CaGa3Al (space group I4mm) / AM05 / electronic density of states near the Fermi level (within about 0.2 eV): 0.190 states/eV per atom
Ti4ZnC2Sb (space group P-6m2) / DFT (PBEsol) / electronic density of states near the Fermi level (within about 0.2 eV): 0.523 states/eV per atom / GH: 80.17 GPa / Young's modulus E in the Hill approximation: 201.5 GPa / elastic modulus C11: 262.2 GPa / elastic modulus C12: 100.5 GPa / elastic modulus C13: 72.09 GPa